Relaxed structures from a DFT study of Si on C's site at the C core of the Frank partial of vacancy type in SiC (P63mc)

They can include metastable forms and reference structures, such as a clean host or a free molecule. Learned potentials proposed many of the starting structures, and made any amorphous part.

The defect in the dipole's cell (C359Si361, charge -2), relaxed in r2SCAN:
720
Lattice="15.9459 -19.0004 0.0069 16.0182 19.0004 0.1043 0 0 12.3107" pbc="T T T"
C 14.195 -6.487 0.043
C 10.718 -3.738 0.042
Si 24.798 -8.03 0.066
C 19.48 -6.546 0.061
Si 15.982 -5.927 0.057
Si 21.236 -5.858 0.066
C 16.029 -4.058 0.084
C 21.251 -3.999 0.078
Si 17.796 -3.434 0.085
Si 12.555 -3.337 0.081
C 17.87 -1.564 0.108
C 12.71 -1.511 0.142
Si 16.135 -0.933 0.124
Si 21.352 -0.899 0.099
C 16.117 0.931 0.143
C 21.242 0.918 0.137
Si 19.53 1.542 0.127
C 9.01 2.95 0.074
C 14.294 3.414 0.137
C 19.491 3.418 0.111
Si 10.753 3.784 0.127
Si 21.261 3.964 0.102
Si 16.037 4.056 0.122
C 10.699 5.631 0.102
Si 7.12 5.755 0.064
C 21.281 5.838 0.091
C 16.013 5.932 0.103
Si 12.467 6.39 0.104
Si 17.778 6.565 0.095
C 7.129 7.661 0.064
C 12.472 8.265 0.089
Si 10.662 8.693 0.082
Si 15.995 9.078 0.084
C 10.663 10.571 0.068
Si 11.009 -0.864 0.187
C 11.076 0.931 0.238
Si 9.271 1.144 0.237
Si 14.39 1.552 0.171
Si 6.278 0.228 1.251
C 8.002 -3.325 1.423
Si 4.435 -2.324 1.433
C 4.439 -0.366 1.351
C 16.785 -16.755 1.489
C 18.621 -14.201 1.527
C 13.24 -14.036 1.519
Si 15.033 -13.489 1.526
C 15.047 -11.569 1.548
C 9.734 -11.102 1.528
Si 13.289 -10.824 1.543
C 7.944 -8.396 1.508
Si 11.515 -8.154 1.542
C 6.158 -5.688 1.486
Si 7.964 -5.239 1.471
C 2.613 -2.912 1.46
Si 0.778 0.32 1.452
C 6.347 2.283 1.49
Si 2.662 2.875 1.482
Si 20.408 -13.517 1.551
C 20.404 -11.587 1.574
Si 18.609 -10.995 1.563
C 18.599 -9.096 1.578
C 13.268 -8.931 1.556
C 23.925 -8.741 1.602
Si 16.83 -8.455 1.574
Si 22.118 -8.299 1.593
C 16.843 -6.567 1.594
C 22.116 -6.435 1.603
C 11.519 -6.272 1.556
Si 18.61 -5.933 1.601
Si 13.338 -5.832 1.585
Si 23.864 -5.7 1.605
C 18.645 -4.064 1.62
C 13.395 -3.981 1.623
C 23.841 -3.887 1.608
Si 15.182 -3.415 1.628
Si 20.398 -3.398 1.62
Si 9.855 -3.084 1.594
Si 25.485 -2.951 1.606
C 29.108 -2.933 1.597
C 20.486 -1.545 1.637
Si 24.218 -1.066 1.6
Si 18.733 -0.932 1.647
C 30.895 -0.308 1.58
C 25.291 0.466 1.566
Si 27.186 0.526 1.586
C 27.377 2.522 1.605
Si 29.187 3.023 1.606
Si 8.062 3.305 1.63
C 22.1 3.348 1.641
Si 23.887 3.78 1.611
Si 18.649 4.047 1.65
C 8.034 5.223 1.615
C 23.939 5.64 1.616
C 13.375 5.849 1.647
C 18.644 5.928 1.636
Si 25.758 5.994 1.623
Si 9.783 6.111 1.638
Si 15.132 6.539 1.64
Si 20.424 6.492 1.629
C 9.799 7.992 1.623
Si 7.983 8.384 1.604
C 15.125 8.425 1.626
C 20.419 8.381 1.619
Si 23.995 8.71 1.619
Si 13.333 8.951 1.626
Si 18.658 9.066 1.619
C 13.319 10.848 1.611
C 18.638 10.966 1.606
Si 11.509 11.311 1.606
Si 22.2 11.401 1.607
Si 16.856 11.628 1.607
C 11.493 13.222 1.6
C 16.834 13.55 1.595
Si 13.212 14.095 1.598
Si 18.628 14.162 1.588
Si 14.964 16.755 1.582
C 15.274 -1.552 1.664
C 10.091 -1.3 1.731
Si 13.548 -0.914 1.695
C 13.561 0.93 1.721
C 18.676 0.928 1.666
Si 22.196 1.479 1.684
Si 16.954 1.561 1.677
C 11.676 3.339 1.685
C 16.894 3.439 1.661
Si 13.414 3.997 1.673
Si 11.828 1.524 1.773
Si 8.661 -0.145 2.03
C 7.008 -0.659 2.719
Si 7.106 -2.575 2.921
Si 3.539 0.298 2.939
C 14.047 -16.692 3.036
Si 15.871 -16.101 3.035
Si 8.845 -7.861 3.048
C 8.829 -5.96 3.027
Si 5.286 -4.984 3.018
C 5.294 -3.064 2.984
C 1.705 -0.331 2.98
C 3.584 2.233 3.013
Si 5.403 2.909 3.035
C 15.918 -14.173 3.06
Si 17.714 -13.557 3.07
Si 12.385 -13.3 3.062
C 17.72 -11.637 3.096
C 12.389 -11.383 3.078
Si 15.944 -10.969 3.091
Si 21.265 -10.88 3.121
Si 10.638 -10.576 3.07
C 15.937 -9.073 3.107
C 21.252 -8.994 3.127
C 10.602 -8.681 3.076
Si 14.179 -8.366 3.101
Si 19.473 -8.431 3.122
Si 24.798 -8.03 3.143
C 14.195 -6.488 3.121
C 19.48 -6.546 3.138
C 24.799 -6.164 3.143
Si 15.982 -5.927 3.135
Si 21.236 -5.858 3.143
Si 10.662 -5.592 3.103
Si 26.517 -5.249 3.145
Si 22.991 -3.304 3.147
C 26.489 -3.326 3.144
Si 28.155 -2.322 3.137
C 23.151 -1.419 3.145
C 28.078 -0.271 3.126
Si 29.956 0.352 3.124
Si 24.453 1.26 3.094
C 24.713 3.099 3.144
Si 26.544 3.317 3.148
C 5.385 4.873 3.083
Si 7.119 5.754 3.141
C 7.129 7.66 3.14
C 10.663 10.571 3.146
C 21.301 10.836 3.147
C 15.973 10.979 3.149
Si 14.173 11.557 3.148
Si 19.53 11.568 3.145
C 14.143 13.495 3.138
C 19.508 13.481 3.13
Si 15.921 14.185 3.133
C 15.896 16.112 3.121
Si 17.714 16.743 3.104
C 16.029 -4.059 3.162
C 21.251 -3.999 3.155
C 10.712 -3.737 3.153
Si 17.796 -3.434 3.163
Si 12.548 -3.336 3.17
C 17.87 -1.564 3.185
C 12.69 -1.509 3.247
Si 16.134 -0.933 3.202
Si 21.352 -0.899 3.176
C 16.116 0.931 3.22
C 21.242 0.918 3.214
Si 19.53 1.542 3.204
Si 14.389 1.552 3.249
C 9.018 2.943 3.221
C 14.293 3.414 3.215
C 19.491 3.418 3.188
Si 10.75 3.781 3.224
Si 21.261 3.964 3.18
Si 16.037 4.056 3.199
C 26.61 5.249 3.16
C 10.7 5.631 3.186
C 21.281 5.838 3.169
C 16.013 5.931 3.181
Si 23.081 6.313 3.157
Si 12.467 6.389 3.184
Si 17.778 6.565 3.174
C 23.078 8.195 3.158
C 12.472 8.264 3.168
C 17.77 8.459 3.161
Si 10.662 8.692 3.161
Si 21.323 8.941 3.157
Si 15.995 9.077 3.162
Si 10.979 -0.854 3.284
C 11.079 0.935 3.354
Si 9.275 1.145 3.649
Si 6.283 0.187 4.33
Si 7.962 -5.237 4.548
C 7.981 -3.328 4.493
C 2.609 -2.916 4.542
Si 4.429 -2.331 4.514
C 4.447 -0.375 4.457
Si 0.777 0.32 4.533
C 16.784 -16.755 4.568
C 18.62 -14.201 4.605
C 13.24 -14.036 4.597
Si 15.033 -13.489 4.603
Si 20.407 -13.516 4.628
C 15.047 -11.569 4.625
C 9.734 -11.102 4.606
Si 18.609 -10.995 4.64
Si 13.289 -10.824 4.62
C 13.269 -8.931 4.634
C 7.944 -8.395 4.587
Si 11.515 -8.155 4.622
C 11.522 -6.275 4.639
C 6.157 -5.689 4.562
C 25.292 0.466 4.643
C 6.346 2.279 4.558
Si 2.661 2.875 4.561
C 20.403 -11.586 4.652
C 18.599 -9.096 4.655
C 23.924 -8.741 4.68
Si 16.83 -8.455 4.651
Si 22.118 -8.299 4.671
C 16.844 -6.567 4.671
C 22.116 -6.435 4.68
Si 18.611 -5.933 4.679
Si 13.34 -5.833 4.663
Si 23.864 -5.7 4.682
C 18.645 -4.064 4.698
C 13.398 -3.984 4.702
C 23.841 -3.887 4.685
Si 15.184 -3.417 4.707
Si 20.398 -3.398 4.697
Si 9.806 -3.014 4.676
Si 25.485 -2.951 4.684
C 29.107 -2.933 4.676
C 15.279 -1.554 4.744
C 20.487 -1.545 4.714
Si 24.218 -1.066 4.677
Si 18.734 -0.932 4.724
C 30.895 -0.308 4.659
Si 27.186 0.526 4.664
C 18.677 0.928 4.743
C 27.377 2.522 4.683
Si 29.187 3.023 4.684
Si 8.034 3.341 4.719
C 22.1 3.348 4.718
C 16.895 3.44 4.738
Si 23.887 3.78 4.689
Si 18.649 4.048 4.727
C 8.023 5.243 4.701
C 23.939 5.64 4.693
C 13.377 5.849 4.726
C 18.644 5.928 4.714
Si 25.758 5.994 4.701
Si 9.78 6.113 4.718
Si 15.133 6.539 4.719
Si 20.424 6.492 4.707
C 9.798 7.993 4.703
Si 7.982 8.384 4.682
C 15.125 8.425 4.704
C 20.419 8.381 4.698
Si 23.995 8.71 4.697
Si 13.332 8.949 4.704
Si 18.658 9.066 4.699
C 13.318 10.847 4.69
C 18.638 10.965 4.689
Si 11.509 11.31 4.684
Si 22.2 11.4 4.686
Si 16.855 11.628 4.687
C 11.492 13.222 4.678
C 16.833 13.549 4.675
Si 13.212 14.095 4.676
Si 18.626 14.16 4.666
Si 14.964 16.755 4.661
Si 13.555 -0.914 4.776
C 13.582 0.928 4.808
Si 22.197 1.479 4.761
Si 16.955 1.561 4.754
C 11.688 3.333 4.77
Si 13.42 3.998 4.754
C 9.937 -1.173 4.856
Si 11.857 1.519 4.865
C 8.765 -0.078 5.202
C 7.268 -0.557 5.706
Si 7.169 -2.517 5.991
Si 3.542 0.297 6.021
C 14.047 -16.692 6.114
Si 15.871 -16.1 6.113
C 15.918 -14.173 6.138
Si 17.713 -13.557 6.147
Si 12.385 -13.3 6.14
Si 10.638 -10.576 6.148
Si 8.846 -7.858 6.125
C 8.83 -5.956 6.103
Si 5.307 -4.959 6.095
C 5.336 -3.012 6.059
C 1.707 -0.33 6.061
C 3.584 2.233 6.09
Si 5.402 2.905 6.108
C 17.72 -11.637 6.173
C 12.389 -11.382 6.156
Si 15.944 -10.969 6.168
Si 21.263 -10.877 6.199
C 15.937 -9.073 6.185
C 21.251 -8.992 6.205
C 10.601 -8.682 6.154
Si 14.179 -8.366 6.178
Si 19.473 -8.43 6.2
Si 24.798 -8.03 6.221
C 14.197 -6.488 6.199
C 19.48 -6.545 6.216
C 24.799 -6.164 6.221
Si 15.983 -5.928 6.213
Si 21.236 -5.858 6.22
Si 10.659 -5.575 6.171
Si 26.517 -5.249 6.223
C 16.031 -4.059 6.24
C 21.252 -3.999 6.233
C 10.703 -3.708 6.212
Si 17.798 -3.434 6.24
Si 12.546 -3.334 6.242
Si 22.991 -3.304 6.224
C 26.488 -3.326 6.222
Si 28.155 -2.322 6.215
C 23.151 -1.419 6.223
C 28.079 -0.271 6.204
Si 29.956 0.352 6.203
Si 24.454 1.26 6.172
C 24.713 3.099 6.221
Si 26.544 3.317 6.225
C 5.383 4.873 6.16
C 26.61 5.249 6.238
Si 7.112 5.763 6.224
C 21.281 5.838 6.246
Si 23.081 6.313 6.235
C 7.126 7.666 6.221
C 23.079 8.196 6.235
C 12.469 8.26 6.245
C 17.769 8.459 6.24
Si 10.661 8.693 6.239
Si 21.324 8.942 6.235
Si 15.995 9.077 6.241
C 10.663 10.571 6.224
C 21.302 10.837 6.226
C 15.973 10.98 6.229
Si 14.173 11.557 6.227
Si 19.537 11.576 6.223
C 14.143 13.495 6.217
C 19.523 13.499 6.207
Si 15.922 14.186 6.212
C 15.897 16.113 6.2
Si 17.715 16.745 6.185
C 17.873 -1.565 6.263
C 12.686 -1.508 6.315
Si 16.138 -0.933 6.28
Si 21.353 -0.899 6.253
C 16.124 0.932 6.301
C 21.243 0.918 6.291
Si 19.532 1.543 6.281
Si 14.399 1.554 6.331
C 8.992 2.871 6.275
C 14.299 3.415 6.294
C 19.492 3.418 6.266
Si 10.739 3.755 6.296
Si 21.261 3.964 6.257
Si 16.04 4.057 6.278
C 10.69 5.613 6.262
C 16.014 5.932 6.26
Si 12.462 6.382 6.261
Si 17.778 6.565 6.252
Si 10.976 -0.862 6.362
C 11.053 0.928 6.423
Si 9.234 1.028 6.585
Si 6.349 0.227 7.385
C 4.486 -0.36 7.518
C 16.785 -16.754 7.646
C 6.163 -5.68 7.64
Si 7.968 -5.231 7.624
C 7.995 -3.322 7.569
C 2.623 -2.906 7.618
Si 4.45 -2.31 7.589
Si 0.78 0.321 7.611
C 6.349 2.288 7.639
Si 2.662 2.876 7.638
C 18.62 -14.201 7.683
C 13.24 -14.036 7.675
Si 15.033 -13.489 7.681
Si 20.405 -13.516 7.705
C 15.046 -11.569 7.703
C 20.402 -11.586 7.729
C 9.734 -11.102 7.684
Si 18.608 -10.994 7.718
Si 13.288 -10.823 7.698
C 18.599 -9.095 7.733
C 13.268 -8.929 7.711
Si 16.83 -8.455 7.729
C 7.945 -8.393 7.664
Si 22.118 -8.298 7.749
Si 11.514 -8.15 7.697
C 16.845 -6.567 7.749
C 11.519 -6.266 7.71
Si 13.34 -5.832 7.739
C 30.896 -0.307 7.738
C 25.292 0.466 7.721
Si 27.186 0.526 7.742
Si 18.635 14.169 7.743
Si 14.965 16.756 7.739
C 23.925 -8.739 7.758
C 22.116 -6.434 7.758
Si 18.611 -5.933 7.756
Si 23.864 -5.7 7.76
C 18.646 -4.064 7.775
C 13.397 -3.982 7.775
C 23.841 -3.887 7.763
Si 15.184 -3.416 7.782
Si 20.399 -3.398 7.775
Si 9.816 -3.011 7.755
Si 25.485 -2.951 7.762
C 29.108 -2.933 7.754
C 15.277 -1.552 7.817
C 20.489 -1.545 7.791
Si 24.218 -1.066 7.755
Si 13.553 -0.912 7.848
Si 18.737 -0.932 7.801
C 18.682 0.928 7.821
Si 22.197 1.479 7.839
Si 16.962 1.562 7.832
C 27.376 2.523 7.76
Si 29.187 3.024 7.761
Si 8.035 3.319 7.782
C 11.685 3.329 7.843
C 22.1 3.348 7.796
C 16.898 3.44 7.816
Si 23.887 3.78 7.766
Si 13.418 3.996 7.829
Si 18.651 4.048 7.805
C 8.028 5.229 7.769
C 23.939 5.64 7.771
C 13.375 5.847 7.802
C 18.645 5.928 7.792
Si 25.757 5.994 7.778
Si 9.778 6.108 7.792
Si 15.132 6.539 7.796
Si 20.425 6.493 7.785
C 9.797 7.99 7.779
Si 7.982 8.387 7.759
C 15.124 8.425 7.782
C 20.42 8.382 7.775
Si 23.995 8.712 7.775
Si 13.331 8.948 7.781
Si 18.66 9.069 7.776
C 13.318 10.846 7.767
C 18.641 10.971 7.765
Si 11.509 11.311 7.762
Si 22.202 11.406 7.763
Si 16.858 11.631 7.764
C 11.493 13.223 7.756
C 16.839 13.553 7.752
Si 13.212 14.096 7.754
C 9.947 -1.175 7.934
C 13.571 0.93 7.878
Si 11.838 1.515 7.935
C 8.758 -0.073 8.204
C 7.276 -0.563 8.767
C 5.344 -3.007 9.136
Si 7.178 -2.515 9.063
C 1.718 -0.326 9.135
Si 3.563 0.303 9.091
C 14.047 -16.692 9.191
Si 15.871 -16.099 9.19
C 15.918 -14.172 9.216
Si 17.713 -13.556 9.225
Si 12.385 -13.299 9.217
C 12.389 -11.382 9.233
Si 15.944 -10.969 9.246
Si 10.638 -10.576 9.224
C 10.601 -8.682 9.229
Si 8.848 -7.858 9.202
C 8.833 -5.955 9.179
Si 10.662 -5.575 9.247
Si 5.311 -4.954 9.172
Si 24.454 1.26 9.249
C 3.589 2.237 9.167
Si 5.405 2.91 9.187
C 5.385 4.875 9.236
C 17.72 -11.636 9.251
Si 21.263 -10.877 9.276
C 15.937 -9.073 9.262
C 21.251 -8.992 9.282
Si 14.179 -8.366 9.255
Si 19.473 -8.43 9.277
Si 24.798 -8.029 9.299
C 14.197 -6.488 9.275
C 19.48 -6.545 9.294
C 24.799 -6.163 9.299
Si 15.983 -5.928 9.289
Si 21.236 -5.858 9.299
Si 26.516 -5.249 9.301
C 16.032 -4.059 9.315
C 21.251 -3.999 9.311
C 10.71 -3.708 9.289
Si 17.798 -3.434 9.317
Si 12.551 -3.335 9.318
Si 22.991 -3.304 9.302
C 26.488 -3.326 9.3
Si 28.155 -2.321 9.292
C 17.874 -1.565 9.338
C 23.151 -1.419 9.301
Si 21.353 -0.899 9.332
C 28.078 -0.271 9.282
Si 29.955 0.353 9.28
C 8.991 2.873 9.341
C 24.713 3.099 9.299
Si 26.544 3.317 9.303
C 19.492 3.418 9.344
Si 21.261 3.964 9.335
C 26.61 5.249 9.316
C 10.691 5.614 9.337
Si 7.113 5.765 9.291
C 21.281 5.838 9.324
C 16.014 5.932 9.336
Si 23.081 6.314 9.312
Si 12.463 6.383 9.338
Si 17.779 6.566 9.329
C 7.126 7.667 9.293
C 23.079 8.196 9.313
C 12.469 8.26 9.323
C 17.77 8.461 9.316
Si 10.661 8.693 9.315
Si 21.324 8.944 9.312
Si 15.995 9.078 9.317
C 10.663 10.571 9.301
C 21.304 10.84 9.303
C 15.974 10.982 9.305
Si 14.174 11.558 9.303
Si 19.539 11.58 9.3
C 14.145 13.496 9.294
C 19.527 13.502 9.285
Si 15.925 14.188 9.289
C 15.902 16.116 9.277
Si 17.723 16.749 9.261
C 12.693 -1.508 9.389
Si 10.985 -0.864 9.438
Si 16.141 -0.933 9.353
C 16.124 0.932 9.373
C 21.243 0.918 9.37
Si 19.532 1.542 9.361
Si 14.4 1.554 9.4
C 14.3 3.415 9.368
Si 10.74 3.756 9.369
Si 16.041 4.058 9.354
C 11.046 0.927 9.495
Si 9.224 1.029 9.605
Si 6.357 0.225 10.465
C 8.002 -3.328 10.643
C 4.491 -0.359 10.597
C 16.785 -16.753 10.722
C 7.945 -8.393 10.741
C 6.164 -5.68 10.718
Si 7.971 -5.234 10.701
C 2.626 -2.904 10.695
Si 4.454 -2.309 10.666
Si 0.778 0.322 10.683
C 6.357 2.293 10.718
Si 2.663 2.878 10.714
C 18.621 -14.2 10.76
C 13.24 -14.036 10.752
Si 15.033 -13.489 10.759
Si 20.408 -13.516 10.784
C 15.047 -11.569 10.781
C 20.404 -11.586 10.807
C 9.734 -11.101 10.761
Si 18.609 -10.994 10.796
Si 13.289 -10.824 10.776
C 18.598 -9.096 10.811
C 13.269 -8.931 10.788
C 23.924 -8.741 10.835
Si 16.83 -8.455 10.807
Si 22.118 -8.299 10.826
Si 11.515 -8.155 10.772
C 16.843 -6.567 10.827
C 22.116 -6.435 10.836
C 11.523 -6.275 10.782
Si 18.61 -5.933 10.834
Si 13.341 -5.834 10.815
Si 23.864 -5.7 10.838
C 23.841 -3.887 10.841
Si 9.821 -3.014 10.831
Si 25.485 -2.951 10.84
C 29.108 -2.933 10.83
Si 24.218 -1.066 10.833
C 30.895 -0.306 10.812
C 25.291 0.466 10.799
Si 27.186 0.526 10.819
C 27.376 2.523 10.838
Si 29.187 3.024 10.839
Si 8.037 3.348 10.84
Si 23.887 3.78 10.844
C 8.025 5.246 10.837
C 23.939 5.64 10.849
Si 7.982 8.385 10.836
C 13.318 10.847 10.844
C 18.641 10.971 10.841
Si 11.509 11.311 10.839
Si 22.202 11.406 10.84
Si 16.858 11.631 10.841
C 11.493 13.223 10.833
C 16.84 13.554 10.829
Si 13.212 14.096 10.831
Si 18.636 14.17 10.821
Si 14.965 16.756 10.815
C 18.645 -4.064 10.853
C 13.401 -3.984 10.85
Si 15.187 -3.417 10.858
Si 20.398 -3.398 10.853
C 15.286 -1.554 10.891
C 20.487 -1.545 10.87
Si 13.566 -0.913 10.919
Si 18.734 -0.933 10.88
C 13.582 0.93 10.945
C 18.677 0.928 10.899
Si 22.197 1.479 10.918
Si 16.956 1.561 10.91
C 11.69 3.334 10.914
C 22.1 3.348 10.874
C 16.895 3.44 10.894
Si 13.422 3.999 10.903
Si 18.65 4.048 10.883
C 13.377 5.85 10.879
C 18.644 5.928 10.869
Si 25.758 5.994 10.856
Si 9.78 6.115 10.867
Si 15.133 6.54 10.873
Si 20.425 6.492 10.862
C 9.798 7.994 10.855
C 15.125 8.426 10.859
C 20.419 8.382 10.852
Si 23.995 8.712 10.852
Si 13.332 8.95 10.858
Si 18.659 9.069 10.853
C 9.956 -1.175 11.004
Si 11.856 1.52 10.995
C 8.763 -0.069 11.227
C 7.3 -0.583 11.835
Si 7.184 -2.529 12.137
C 5.344 -3.008 12.216
C 1.705 -0.328 12.206
Si 3.54 0.303 12.159
C 3.587 2.236 12.243
C 14.047 -16.692 12.269
Si 15.872 -16.1 12.267
C 15.919 -14.173 12.293
Si 17.714 -13.557 12.303
Si 12.385 -13.3 12.295
C 17.72 -11.637 12.329
C 12.39 -11.382 12.311
Si 15.944 -10.969 12.324
Si 10.638 -10.576 12.302
C 15.937 -9.073 12.34
C 10.602 -8.681 12.308
Si 14.179 -8.366 12.334
Si 8.846 -7.86 12.28
C 8.831 -5.959 12.259
Si 10.665 -5.592 12.318
Si 5.31 -4.957 12.251
Si 24.453 1.26 12.327
Si 5.406 2.909 12.266
C 5.388 4.873 12.315
Si 17.717 16.747 12.335
Si 21.266 -10.88 12.354
C 21.252 -8.994 12.36
Si 19.473 -8.431 12.355
C 24.799 -6.164 12.376
Si 26.517 -5.249 12.378
Si 22.991 -3.304 12.38
C 26.488 -3.326 12.377
Si 28.155 -2.322 12.369
C 23.151 -1.419 12.379
C 28.078 -0.271 12.359
Si 29.956 0.352 12.357
C 24.713 3.099 12.377
Si 26.544 3.317 12.381
C 26.61 5.25 12.393
Si 23.081 6.313 12.39
C 23.079 8.196 12.39
C 17.769 8.459 12.393
Si 21.324 8.942 12.389
C 21.303 10.837 12.379
C 15.973 10.981 12.381
Si 14.173 11.558 12.38
Si 19.538 11.577 12.378
C 14.144 13.496 12.37
C 19.525 13.501 12.363
Si 15.923 14.187 12.365
C 15.898 16.114 12.353
